Q: What does DFT-PBE give for ordered Cd$_{0.5}$Zn$_{0.5}$Sb$_{2}$ (110) (F222) (slab thickness = 9.2 Å)?
A: The electron affinity is 4.1 eV.